{"compound": "hafnium diffusion along the coincidence-site-lattice interface between copper (111) and titanium-terminated TiN(111)", "system": "matched at 4:3 surface cells, rotated by 30°, TiN strained by -2.4% and -2.4%", "method": "GGA-PBEsol", "remark": "the same calculation in r2SCAN missed its lab check; an idealized interface", "energy of the substitutional Hf above the most stable state of Hf there [eV]": 0.00, "energy of the pair of substitutional Hf and a vacancy on Cu sites above the most stable state of Hf there [eV]": 0.52, "energy of the Hf interstitial or interstitialcy above the most stable state of Hf there [eV]": 0.63}